{"compound": "orthorhombic FeTeS(100) slab", "space_group": "Pmn2₁, no. 31", "system": "9.0 Å thin film", "method": "MACE-MPA-0 (machine-learned potential)", "surface formation energy [J/m2]": 0.54}
{"compound": "orthorhombic Sc₄InN₅(010) slab", "space_group": "Immm, no. 71", "system": "4.5 Å thin film", "method": "DFT (PBEsol)", "surface formation energy [J/m2]": 1.17}
{"compound": "rhombohedral NiCu₃(112̄0) slab", "space_group": "R3̄m, no. 166", "system": "6.2 Å thin film", "method": "r2SCAN meta-GGA", "remark": "doubtful: it includes the strain energy of another functional's geometry", "surface formation energy [J/m2]": 2.01}
{"compound": "tetragonal LaCuSb₂(100) slab", "space_group": "P4/nmm, no. 129", "system": "6.6 Å thin film", "method": "PBE+D3", "surface formation energy [J/m2]": 1.12}